{"compound": "tetragonal Au4NbMg3", "space_group": "P4/mmm", "method": "PBEsol+SOC", "D(E) averaged from about 0.2 eV below to about 0.2 eV above EF [states/eV per atom]": 0.422}
{"compound": "ZrPd2Al", "space_group": "P63/mmc", "method": "PBEsol+DMFT", "highest long-lived on-site d-electron moment in the paramagnetic (PM) phase [Bohr magnetons]": 0.000, "maximum short-time (τ = 0) d-shell moment [Bohr magnetons]": 0.776, "m*/m_band": 1.006}
{"compound": "monoclinic SnTi2Sr2O8", "space_group": "C2/m", "method": "r2SCAN+rVV10", "mean atomic volume [Å³/atom]": 14}
{"compound": "orthorhombic BTe", "space_group": "Fmm2", "method": "DFT (LDA)", "remark": "doubtful", "orientationally averaged effective hole mass (harmonic average) [m0]": 0.279}
{"compound": "monoclinic Sn2SrRb2Se4", "space_group": "C2/m", "method": "MACE-MPA-0 (machine-learned potential)", "formation energy per atom [eV/atom]": -1.1}
{"compound": "trigonal MnLiNa2H6", "space_group": "P-3m1", "method": "PET-OMat-S (machine-learned potential)", "second-order elastic constant C44 [GPa]": 3.44, "VRH Poisson's ratio": 0.294, "polycrystalline longitudinal sound velocity [km/s]": 4.605, "shear sound speed (polycrystalline) [km/s]": 2.489, "Debye temperature from elastic constants [K]": 367.0}
{"compound": "CaMg2CrSe4", "space_group": "Fmmm", "method": "MACE-MPA-0 (machine-learned potential)", "remark": "not the ground state", "formation energy per atom [eV/atom]": -1.2}
{"compound": "VRu4Ge3", "space_group": "I4/mmm", "method": "DFT-PBEsol", "length of lattice vector a [Å]": 4.225, "unit-cell parameter c [Å]": 12.00, "ρ [g/cm^3]": 10.44, "average nearest-neighbor distance [Å]": 2.576}
{"compound": "orthorhombic InAg2SbSe4", "space_group": "Ama2", "method": "B1WC", "calculated Eg [eV]": 1.8}
{"compound": "VPtAl", "space_group": "P63/mmc", "method": "LAK", "D(E) averaged from about 0.2 eV below to about 0.2 eV above EF [states/eV per atom]": 0.764, "spin polarization near the Fermi level [%]": 50.49, "largest local spin magnetic moment μ_spin [Bohr magnetons]": 2.027}
{"compound": "monoclinic scandium dioxide (ScO2)", "space_group": "C2/m", "method": "BLYP", "electron effective mass [m0]": 1.57}
{"compound": "hexagonal Pd2ZrAg", "space_group": "P6_3/mmc", "method": "EAM (force field)", "lowest ω_opt(Γ) (< 0 if imaginary) [1/cm]": 47.51}
{"compound": "tetragonal germanium (Ge)", "space_group": "P4_32_12", "system": "(001) plane strained biaxially by +0.5%", "experimental value": "unstrained Ge (Fd-3m): electron mass 0.082 m_e (light electrons (smaller of two masses))", "method": "r2SCAN+rVV10", "electron effective mass [m0]": 0.10}
{"compound": "triclinic Zn2Au3Cu3Ba8", "space_group": "P1", "method": "DFT-HSE06", "calculated Eg [eV]": 0.0}
{"compound": "orthorhombic TaLaN2O", "space_group": "Fmmm", "system": "(001) plane strained biaxially by +1.5%", "method": "DFT-PBEsol", "mean atomic volume [Å³/atom]": 13}
{"compound": "orthorhombic Pt2PdBaO6", "space_group": "Cmmm", "method": "DFT-PBEsol", "Debye temperature from elastic constants [K]": 333.2}
{"compound": "V6AlSn", "space_group": "Pm-3", "method": "MS-PBEl", "calculated Eg [eV]": 0.0}
{"compound": "brownmillerite Sr2In2O5", "space_group": "Ima2", "system": "-0.5% uniaxial strain along [010]", "method": "DFT-HSE06", "longest In–neighbour distance in the first coordination sphere [Å]": 2.268, "⟨ε⊥⟩ [%]": 0.163}
{"compound": "rhombohedral TiZrSe2H2Br2", "space_group": "R3m", "system": "(0001) plane strained biaxially by -0.75%", "method": "HSE06+D3", "(0001) out-of-plane strain [%]": 0.253}
{"compound": "trigonal TiCu2N2", "space_group": "P-3m1", "method": "DFT-PBEsol", "mean atomic volume [Å³/atom]": 10}
{"compound": "tetragonal Sn2LaKO6", "space_group": "P4/mmm", "system": "[100] axis strained uniaxially by +1.2%", "method": "DFT-PBEsol", "mean atomic volume [Å³/atom]": 13}
{"compound": "α-stannous selenide", "system": "[001] axis strained uniaxially by -1.5%", "experimental value": "unstrained SnSe (orthorhombic, Pnma): band gap 0.9 eV", "method": "DFT-HSE06", "calculated Eg [eV]": 1.1}
{"compound": "monoclinic magnesium metagermanate (MgGeO3)", "space_group": "P2_1/m", "system": "[010] axis strained uniaxially by +3%", "method": "MACE-MPA-0+D3(BJ) (machine-learned potential)", "energy difference ΔE with respect to the unstrained lattice [meV per atom]": 8.371, "uniaxial stress σ (positive in tension) [GPa]": 7.192}
{"compound": "monoclinic AgGe2Te3", "space_group": "C2/c", "method": "DFT-r2SCAN", "ρ [g/cm^3]": 6.872, "average nearest-neighbor distance [Å]": 2.900, "length of lattice vector a [Å]": 7.235, "b [Å]": 12.49, "unit-cell parameter c [Å]": 7.220, "lattice angle β of the conventional cell [°]": 109.7}